Calculated properties

At the harmonic transition-state theory on RPBE//rev-vdW-DF2 level, CH2CC* + O* → CHCC* + OH* on Mo(111) shows a log10 of the forward rate constant in s⁻¹ at 200 °C, per site at unit coverages of 1.6, a log10 of the forward rate constant in s⁻¹ at 300 °C, per site at unit coverages of 3.6, a log10 of the forward rate constant in s⁻¹ at 400 °C, per site at unit coverages of 5.0 and a log10 of the backward rate constant in site⁻¹ s⁻¹ at 300 °C and unit coverages of 6.9.

According to harmonic transition-state theory on RPBE//rev-vdW-DF2, the reaction Pt(Cp)* → Pt* + (Cp)* on Si-terminated PtSi(011) (axes b < a < c) (remark: the saddle has no imaginary mode on a rigid slab) has a base-10 logarithm of the forward reaction rate constant in s⁻¹ at 200 °C of 9.2, a base-10 logarithm of the forward reaction rate constant in s⁻¹ at 300 °C of 9.9, a base-10 logarithm of the forward reaction rate constant in s⁻¹ at 400 °C of 10.5 and a log10 of the backward rate constant in site⁻¹ s⁻¹ at 300 °C and unit coverages of 13.1.

At the harmonic transition-state theory on rev-vdW-DF2 level, decomposition of adsorbed CHNH2 to adsorbed NH2 and adsorbed CH on Al-terminated θ-CuAl2(001) (remark: this method missed its lab check on barriers) shows a base-10 logarithm of the forward reaction rate constant in s⁻¹ at 200 °C of 3.6, a base-10 logarithm of the forward reaction rate constant in s⁻¹ at 300 °C of 5.4, a base-10 logarithm of the forward reaction rate constant in s⁻¹ at 400 °C of 6.7 and a log10 of the backward rate constant in site⁻¹ s⁻¹ at 300 °C and unit coverages of -2.9.

At the harmonic transition-state theory on optB88-vdW//rev-vdW-DF2 level, cyclo[CH(SiH3)CHCHCHCH]* -> (Cp)* + SiH3* on Si-terminated NiSi2(111) (remark: the same calculation in rev-vdW-DF2 missed its lab check on barriers) shows a base-10 logarithm of the forward reaction rate constant in s⁻¹ at 200 °C of -1.1, a base-10 logarithm of the forward reaction rate constant in s⁻¹ at 300 °C of 1.5, a base-10 logarithm of the forward reaction rate constant in s⁻¹ at 400 °C of 3.3, a log10 of the backward rate constant in site⁻¹ s⁻¹ at 300 °C and unit coverages of -2.0 and a log10 of the reactive uptake coefficient per gas-surface collision at T = 300 °C of -5.3.

At the harmonic transition-state theory on rev-vdW-DF2 level, SiCl(CH3)2* dissociation into SiClCH3* and CH3* on Cu(111) (remark: this method missed its lab check on barriers) shows a base-10 logarithm of the forward reaction rate constant in s⁻¹ at 200 °C of 0.2, a base-10 logarithm of the forward reaction rate constant in s⁻¹ at 300 °C of 2.4, a base-10 logarithm of the forward reaction rate constant in s⁻¹ at 400 °C of 3.9 and a log10 of the backward rate constant in site⁻¹ s⁻¹ at 300 °C and unit coverages of 9.2.

According to harmonic transition-state theory on rev-vdW-DF2, the reaction cyclo[CH(O)CHCHCHCHCH]* → C6H6* + O* on Ru(10-11) (remark: this method missed its lab check on barriers) has a base-10 logarithm of the forward reaction rate constant in s⁻¹ at 200 °C of 8.7, a base-10 logarithm of the forward reaction rate constant in s⁻¹ at 300 °C of 9.5, a base-10 logarithm of the forward reaction rate constant in s⁻¹ at 400 °C of 10.1 and a log10 of the backward rate constant in site⁻¹ s⁻¹ at 300 °C and unit coverages of -1.3.

According to harmonic transition-state theory on optB88-vdW//rev-vdW-DF2, CHNH* dissociation into CH* and NH* on W(110) (remark: the same calculation in rev-vdW-DF2 missed its lab check on barriers) has a base-10 logarithm of the forward reaction rate constant in s⁻¹ at 200 °C of 8.5, a base-10 logarithm of the forward reaction rate constant in s⁻¹ at 300 °C of 9.3, a base-10 logarithm of the forward reaction rate constant in s⁻¹ at 400 °C of 9.8 and a log10 of the backward rate constant in site⁻¹ s⁻¹ at 300 °C and unit coverages of -3.6.

According to harmonic transition-state theory on rev-vdW-DF2, *CCCHCO → *CHCC + *CO on the Si-terminated (111) facet of CoSi2 (remark: this method missed its lab check on barriers) has a base-10 logarithm of the forward reaction rate constant in s⁻¹ at 200 °C of 3.0, a base-10 logarithm of the forward reaction rate constant in s⁻¹ at 300 °C of 4.9, a base-10 logarithm of the forward reaction rate constant in s⁻¹ at 400 °C of 6.2 and a log10 of the backward rate constant in site⁻¹ s⁻¹ at 300 °C and unit coverages of 2.1.

According to harmonic transition-state theory on optB88-vdW//rev-vdW-DF2, the reaction Si2* → 2 Si* on Si-terminated tetragonal MoSi2(112) (remark: the same calculation in rev-vdW-DF2 missed its lab check on barriers; the surface itself rearranges; the saddle has no imaginary mode on a rigid slab) has a base-10 logarithm of the forward reaction rate constant in s⁻¹ at 200 °C of 10.1, a base-10 logarithm of the forward reaction rate constant in s⁻¹ at 300 °C of 10.6 and a base-10 logarithm of the forward reaction rate constant in s⁻¹ at 400 °C of 11.0.

At the harmonic transition-state theory on rev-vdW-DF2 level, the reaction RuCl4* + Si* → RuCl3* + SiCl* on Ru/Si-terminated CsCl-type RuSi(110) (remark: this method missed its lab check on barriers; the barrier may be too low, as DFT didn't follow the whole path) shows a log10 of the forward rate constant in s⁻¹ at 200 °C, per site at unit coverages of 7.5, a log10 of the forward rate constant in s⁻¹ at 300 °C, per site at unit coverages of 8.3, a log10 of the forward rate constant in s⁻¹ at 400 °C, per site at unit coverages of 9.0 and a log10 of the backward rate constant in site⁻¹ s⁻¹ at 300 °C and unit coverages of 2.2.

According to harmonic transition-state theory on r2SCAN+rVV10//rev-vdW-DF2, the reaction CH3C* → CH3* + C* on Si/Ti-terminated C54-TiSi2(131) (axes a < b < c) (remark: the same calculation in rev-vdW-DF2 missed its lab check on barriers; the surface itself rearranges) has a base-10 logarithm of the forward reaction rate constant in s⁻¹ at 200 °C of -1.1, a base-10 logarithm of the forward reaction rate constant in s⁻¹ at 300 °C of 1.5, a base-10 logarithm of the forward reaction rate constant in s⁻¹ at 400 °C of 3.4 and a log10 of the backward rate constant in site⁻¹ s⁻¹ at 300 °C and unit coverages of 5.1.

At the harmonic transition-state theory on r2SCAN+rVV10//rev-vdW-DF2 level, the elementary step c-(C(CH)CCCHCH)* → CHCCHCHCC* on the silicon-terminated IrSi(011) surface (cell with b < a < c) (remark: the same calculation in rev-vdW-DF2 missed its lab check on barriers; the barrier may be too low, as DFT didn't follow the whole path) shows a base-10 logarithm of the forward reaction rate constant in s⁻¹ at 200 °C of -8.8, a base-10 logarithm of the forward reaction rate constant in s⁻¹ at 300 °C of -4.9, a base-10 logarithm of the forward reaction rate constant in s⁻¹ at 400 °C of -2.1 and a log10 of the reverse rate constant in s⁻¹ at 300 °C of 4.5.